crystal & symmetry & case & method & remark & result \\
\hline
AgGaAsBr & Cc & - & DFT-PBEsol & doubtful & near-Fermi-level density of states (DOS, window half-width ≈ 0.2 eV) 0.012 states/eV per atom \\
(001)-oriented rock-salt TiN surface & - & 16.8 Å film & DFT-PBE & - & near-Fermi-level density of states (DOS, window half-width ≈ 0.2 eV) 0.414 states/eV per atom \\
(0001)-oriented dhcp Al surface & P6$_3$/mmc & 4.7 Å film & DFT (LDA) & doubtful & near-Fermi-level density of states (DOS, window half-width ≈ 0.2 eV) 0.460 states/eV per atom \\
(11$\bar{2}$0)-oriented CdI2-type NiTe$_2$ surface & - & 5.8 Å film & DFT (r2SCAN) & - & near-Fermi-level density of states (DOS, window half-width ≈ 0.2 eV) 0.695 states/eV per atom \\
(11$\bar{2}$0)-oriented PtAu surface & P$\bar{6}$m2 & 7.0 Å film & DFT-PBEsol & - & near-Fermi-level density of states (DOS, window half-width ≈ 0.2 eV) 0.748 states/eV per atom \\
ThSb$_2$ & P4/nmm & - & r2SCAN+rVV10 & - & near-Fermi-level density of states (DOS, window half-width ≈ 0.2 eV) 0.372 states/eV per atom \\
HfWNi4 & - & (100) film, about 8 Å thick ({001} on the underlying tetragonal axes) & WC & - & near-Fermi-level density of states (DOS, window half-width ≈ 0.2 eV) 0.906 states/eV per atom \\
(10$\bar{1}$1)-oriented SrAl$_2$Si$_2$ surface & P$\bar{3}$m1 & 9.8 Å film & PBE+D3 & doubtful & near-Fermi-level density of states (DOS, window half-width ≈ 0.2 eV) 0.075 states/eV per atom \\
alpha-Sr2VO4 & I4/mmm & (001) surface, 6.3 Å film & AM05 & - & near-Fermi-level density of states (DOS, window half-width ≈ 0.2 eV) 0.393 states/eV per atom; spin polarisation near the Fermi level 85.00 %; largest local spin magnetic moment μ$_{spin}$ 0.641 μB \\
NbSn2 & Fddd & (010) surface, 4.9 Å film & DFT (r2SCAN) & - & near-Fermi-level density of states (DOS, window half-width ≈ 0.2 eV) 0.669 states/eV per atom \\
HfZr$_2$TaS$_8$ & P2 & 2D slab, 1 layer & optB88-vdW & - & near-Fermi-level density of states (DOS, window half-width ≈ 0.2 eV) 0.347 states/eV per atom \\
(11$\bar{2}$0)-oriented Ni$_2$AsI surface & P$\bar{6}$m2 & 7.5 Å film & DFT-PBE & - & near-Fermi-level density of states (DOS, window half-width ≈ 0.2 eV) 0.630 states/eV per atom \\